{"compound": "KV2Br8 (potassium vanadium bromide)", "space_group": "C2/m, monoclinic", "method": "r2SCAN+U+rVV10", "partial DOS of V 3d states at EF per eV and V atom": 1.57, "partial DOS of Br 4p states at EF per eV and Br atom": 0.28}
{"compound": "SrAuAl2", "space_group": "Cmcm", "method": "r²SCAN", "partial DOS of Sr 4d states at EF per eV and Sr atom": 0.59, "partial DOS of Au 5d states at EF per eV and Au atom": 0.096, "partial DOS of Al 3p states at EF per eV and Al atom": 0.61}
{"compound": "TmNi2Ge2", "space_group": "I4/mmm", "method": "r²SCAN", "partial DOS of Tm 5d states at EF per eV and Tm atom": 0.64, "partial DOS of Ni 3d states at EF per eV and Ni atom": 0.75, "partial DOS of Ge 4s states at EF per eV and Ge atom": 0.038, "partial DOS of Ge 4p states at EF per eV and Ge atom": 0.31}
{"compound": "Sc-Ni-Cu compound ScNi2Cu", "space_group": "P4/mmm, tetragonal", "method": "r²SCAN", "partial DOS of Sc 3d states at EF per eV and Sc atom": 0.11, "partial DOS of Ni 3d states at EF per eV and Ni atom": 0.16, "partial DOS of Cu 3d states at EF per eV and Cu atom": 0.10}